Calculated properties

Q: What does transition-state theory on CCSD(T)//PBE0-D3(BJ) give for the gas-phase reaction SiH2Cl2 + NH3 → SiHCl2(NH2) + H2 (remark: not checked against measurements; the barrier from the reactants' complex may be much higher)?
A: The log10(k′/s⁻¹), with k′ the pseudo-first-order rate constant at 100 Pa co-reactant and 200 °C is -14.6, the log10(k′/s⁻¹), with k′ the pseudo-first-order rate constant at 100 Pa co-reactant and 300 °C is -11.5 and the log10(k′/s⁻¹), with k′ the pseudo-first-order rate constant at 100 Pa co-reactant and 400 °C is -9.3.

Task: estimate the transition-state theory on CCSD(T)//PBE0-D3(BJ) result for the gas-phase reaction Ti(OMe)4 + SiH4 → TiH(OMe)3 + SiH3(OMe) (remark: not checked against measurements; the saddle lies below the separated products; a lower saddle may have been missed).
Answer: log10(k′/s⁻¹), with k′ the pseudo-first-order rate constant at 100 Pa co-reactant and 200 °C -3.3, log10(k′/s⁻¹), with k′ the pseudo-first-order rate constant at 100 Pa co-reactant and 300 °C -2.4 and log10(k′/s⁻¹), with k′ the pseudo-first-order rate constant at 100 Pa co-reactant and 400 °C -1.7

Task: estimate the transition-state theory on r2SCAN-D4//PBE0-D3(BJ) result for the gas-phase reaction Ru(dmpd)2 + NH3 → Ru(dmpd)(NH2) + Hdmpd (dmpd: 2,4-dimethylpentadienyl) (remark: not checked against measurements; the saddle lies below the separated products; the barrier from the reactants' complex may be much higher).
Answer: log10(k′/s⁻¹), with k′ the pseudo-first-order rate constant at 100 Pa co-reactant and 200 °C -6.6, log10(k′/s⁻¹), with k′ the pseudo-first-order rate constant at 100 Pa co-reactant and 300 °C -3.6 and log10(k′/s⁻¹), with k′ the pseudo-first-order rate constant at 100 Pa co-reactant and 400 °C -1.5

Task: estimate the transition-state theory on PBE0-D3(BJ) result for the gas-phase reaction Rh(MeCp)(C2H4)2 + NH3 → Rh(NH2)(C2H4)2 + MeCpH (remark: not checked against measurements; the saddle lies below the separated products; the barrier from the reactants' complex may be much higher).
Answer: log10(k′/s⁻¹), with k′ the pseudo-first-order rate constant at 100 Pa co-reactant and 200 °C -15.5, log10(k′/s⁻¹), with k′ the pseudo-first-order rate constant at 100 Pa co-reactant and 300 °C -12.5 and log10(k′/s⁻¹), with k′ the pseudo-first-order rate constant at 100 Pa co-reactant and 400 °C -10.3